Computed values

crystal & space group & theory & result \\
\hline
LiScCu2Al4 & I4/mmm, tetragonal & r2SCAN meta-GGA & current spin polarisation (positive for majority spin) 0.0 % \\
Pd4H3 & Pm-3m, cubic & r2SCAN meta-GGA & magnetic moment 0.0 μB/atom \\